transition-state theory on optB88-vdW//r2SCAN+rVV10 run on clean tungsten (110) surface, triisobutylaluminium adsorbed on a full inhibitor layer of aniline (bound by aniline → C6H6N* + ½ H2; 2.7 per nm²), less one molecule per cell,, 1.48 nm² periodic slab, gas held at 10 Pa (remark: not checked against measurements; with estimated vibrations) finished: log10(θ) at adsorption-desorption equilibrium for the intact molecule, 250 °C, reactions ignored = 0.0
transition-state theory on optB88-vdW//r2SCAN+rVV10 run on Ru(0001) with O adatoms occupying 25% of the hcp hollow sites in a (2×2) array, (cyclopentadienyl)tris(dimethylamido)hafnium adsorbed, 1.01 nm² periodic slab, gas held at 10 Pa (remark: not checked against measurements; crowded by its periodic images; the adsorbed molecule has a nearly broken bond) finished: log10(θ) at adsorption-desorption equilibrium for the intact molecule, 250 °C, reactions ignored = -0.4
transition-state theory on HSE06-D3(BJ)//r2SCAN+rVV10 run on amorphous HfO₂ bearing 6.7 fluorine atoms per square nanometer, HfCl4 adsorbed on a full inhibitor layer of aniline (bound by aniline → aniline*; 3.3 per nm²), 1.19 nm² periodic slab, gas held at 10 Pa (remark: not checked against measurements; one patch of a glass that a learned potential made; the slab has a lower form; with estimated vibrations) finished: log10(θ) at adsorption-desorption equilibrium for the intact molecule, 250 °C, reactions ignored = -6.9
transition-state theory on r2SCAN+rVV10 run on hydroxylated hexagonal La2O3(0001), with 10.0 OH per nm², MoCl5 adsorbed on a full inhibitor layer of aniline (bound by aniline + OH* → C6H6N* + H2O; 3.3 per nm²), 1.20 nm² cell, gas at 10 Pa (remark: not checked against measurements; the adsorbed precursor is ionized, so this holds only at about one per cell; the slab has a lower form; the surface has many forms, and lower ones may exist; with estimated vibrations) finished: log10(θ) at adsorption-desorption equilibrium for the intact molecule, 400 °C, reactions ignored = -5.6
transition-state theory on r2SCAN+rVV10 run on Mo(110) with a (2×1) overlayer of 0.5 ML O in threefold hollow sites, (cyclopentadienyl)tris(dimethylamido)hafnium adsorbed, 1.12 nm² periodic slab, gas held at 10 Pa (remark: not checked against measurements; crowded by its periodic images) finished: log10(θ) at adsorption-desorption equilibrium for the intact molecule, 250 °C, reactions ignored = -1.5
transition-state theory on r2SCAN+rVV10 run on bare TiN(100), MoCl5 adsorbed on a full inhibitor layer of benzaldehyde (bound by benzaldehyde → benzaldehyde*; 2.2 per nm²), 1.78 nm² cell, gas at 10 Pa (remark: not checked against measurements; with estimated vibrations) finished: log10(θ) at adsorption-desorption equilibrium for the intact molecule, 400 °C, reactions ignored = 0.0
transition-state theory on ωB97M-V//r2SCAN+rVV10 run on methylated amorphous SiO₂ with 2.8 Si-CH₃/nm² and 1.4 OH/nm² (model of SiOCH), H2 adsorbed on a full inhibitor layer of (dimethylamino)dimethyl(octyl)silane (bound by SiMe2(nOct)(NMe2) + H* → SiC10H23* + C2H7N; 0.7 per nm²), 1.45 nm² periodic slab, gas held at 10 Pa (remark: r2SCAN+rVV10 missed its lab check on layers' densities and losses; one patch of a glass that a learned potential made; the slab may have a lower form) finished: log10(θ) at adsorption-desorption equilibrium for the intact molecule, 250 °C, reactions ignored = -7.6
transition-state theory on r2SCAN+rVV10 run on bare Cu(111), bis(cyclopentadienyl)dimethylhafnium adsorbed on a full inhibitor layer of pyridine (bound by pyridine → C5H4N* + ½ H2; 4.7 per nm²), less one molecule per cell,, 1.48 nm² cell, gas at 10 Pa (remark: not checked against measurements; with estimated vibrations) finished: log10(θ) at adsorption-desorption equilibrium for the intact molecule, 250 °C, reactions ignored = -7.8
transition-state theory on HSE06-D3(BJ)//r2SCAN+rVV10 run on amorphous WO₃ slab with a surface OH density of 4.1 per nm², modeling the native oxide on tungsten, HfCl4 adsorbed on a full inhibitor layer of butylphosphonic acid (bound by BuPO3H2 + OH* → PC4H10O3* + H2O; 1.4 per nm²), 1.46 nm² periodic slab, gas held at 10 Pa (remark: not checked against measurements; one patch of a glass that a learned potential made; the adsorbed precursor has a lower state, perhaps behind a barrier; with estimated vibrations) finished: log10(θ) at adsorption-desorption equilibrium for the intact molecule, 250 °C, reactions ignored = -1.5
transition-state theory on rev-vdW-DF2//r2SCAN+rVV10 run on amorphous MoO3 with 4.1 OH per nm² (a model of molybdenum's native oxide), carrying the product of MoOCl4 → MoOCl3* + Cl*, H2 adsorbed, 1.46 nm² periodic slab, gas held at 10 Pa (remark: not checked against measurements; one patch of a glass that a learned potential made; the precursor's own reaction is doubtful) finished: log10(θ) at adsorption-desorption equilibrium for the intact molecule, 250 °C, reactions ignored = -6.7
transition-state theory on r2SCAN+rVV10 run on amorphous Al2O3 with 7.2 OH per nm², H2O adsorbed on a full inhibitor layer of butylphosphonic acid (bound by BuPO3H2 + OH* → PC4H10O3* + H2O; 5.4 per nm²), 1.11 nm² cell, gas at 10 Pa (remark: this method missed its lab check on layers' densities and losses; one patch of a glass that a learned potential made; the reference surface relaxed to a lower form; the slab has a lower form) finished: log10(θ) at adsorption-desorption equilibrium for the intact molecule, 250 °C, reactions ignored = -8.0
transition-state theory on rev-vdW-DF2//r2SCAN+rVV10 run on distorted cubic TaN(100), bare, MoO2Cl2 adsorbed on a full inhibitor layer of aniline (bound by aniline → C6H6N* + ½ H2; 3.9 per nm²), 1.54 nm² periodic slab, gas held at 10 Pa (remark: not checked against measurements; its electronic state is in doubt; the adsorbed precursor is ionized, so this holds only at about one per cell; the ideal slab's distortion is peculiar to this cell; with estimated vibrations) finished: log10(θ) at adsorption-desorption equilibrium for the intact molecule, 400 °C, reactions ignored = -4.9
transition-state theory on HSE06-D3(BJ)//r2SCAN+rVV10 run on Si(100)-(2×1):H with one H per dimer atom, tetraisopropoxohafnium adsorbed, 2.36 nm² periodic slab, gas held at 10 Pa (remark: not checked against measurements) finished: log10(θ) at adsorption-desorption equilibrium for the intact molecule, 250 °C, reactions ignored = -7.2
transition-state theory on optB88-vdW//r2SCAN+rVV10 run on clean rhodium (111) surface, tetrakis(dimethylamido)hafnium adsorbed on a full inhibitor layer of aniline (bound by aniline → C6H6N* + ½ H2; 3.0 per nm²), 0.99 nm² periodic slab, gas held at 10 Pa (remark: not checked against measurements; its electronic state is in doubt; r2SCAN+rVV10's magnetism here may be an artefact; with estimated vibrations) finished: log10(θ) at adsorption-desorption equilibrium for the intact molecule, 250 °C, reactions ignored = -3.3
transition-state theory on optB88-vdW//r2SCAN+rVV10 run on amorphous Si3N4 with 4.3 NH2 and 4.3 NH per nm², tetrakis(dimethylamido)hafnium adsorbed on a full inhibitor layer of 1,2-ethanedithiol (bound by ethanedithiol + NH2* → C2H5S2* + NH3; 3.4 per nm²), 1.16 nm² cell, gas at 10 Pa (remark: not checked against measurements; one patch of a glass that a learned potential made; the reference layer relaxed to a lower form; the slab has a lower form; with estimated vibrations) finished: log10(θ) at adsorption-desorption equilibrium for the intact molecule, 250 °C, reactions ignored = -6.4
transition-state theory on rev-vdW-DF2//r2SCAN+rVV10 run on Si₀.₅Ge₀.₅(100)-(2×1) slab with one Cl adsorbed on each atom of the surface dimers, GeCl4 adsorbed, 1.22 nm² periodic slab, gas held at 10 Pa (remark: not checked against measurements; one random arrangement of the alloy) finished: log10(θ) at adsorption-desorption equilibrium for the intact molecule, 250 °C, reactions ignored = -10.0